Calculated properties

Formula, Symmetry, Method, Remark, Hole effective mass (harmonic mean over directions) [m_0]
ZrSc₂CaO₆, R3, SG4, -, 2.288
BiLaCa₂O₆, R3̄, HISS, doubtful, 1.221
Rb5LiSOTe, P4mm, DFT (PBEsol), doubtful, 1.971
K4SeS5, Cm, r2SCAN+D4, doubtful, 2.418
PtSrH₄, Immm, r2SCAN meta-GGA, -, 0.488
CuKI₂, I4̄2d, r2SCAN meta-GGA, -, 0.987
AlAgMg₂Te₄, I4̄2m, PBEsol+D3(BJ), -, 0.366
AlAuTe₂, I4̄2d, DFT (PBEsol), doubtful: the gap is so narrow that the bands may be inverted, 0.074